Calculated properties

* ordered Ga0.4Al0.6 [R-3m], neutral aluminum interstitial (Al_i), 65-atom cell, Al-rich: BLYP (remark: doubtful: it includes the strain energy of another functional's geometry) defect formation energy 2.18 eV
* BaPdSn3 [I4mm], neutral palladium antisite on the tin site (PdSn) (8-fold site), 25-atom cell, from the pure elements: r2SCAN+D3(BJ) (remark: doubtful: it includes the strain energy of another functional's geometry) defect formation energy 0.70 eV
* Ag8P [I4/mmm], neutral phosphorus interstitial (P_i), 27-atom cell, Ag-rich: r²SCAN (remark: doubtful: the cell, or its vacuum, may be too small for this result) defect formation energy -0.03 eV
* Pt2AuCu5 [I4/mmm], neutral platinum antisite on the copper site (PtCu) (next to 2 Au, 6 Cu and 4 Pt), 32-atom cell, from the pure elements: PET-OMat-S (machine-learned potential) defect formation energy 0.27 eV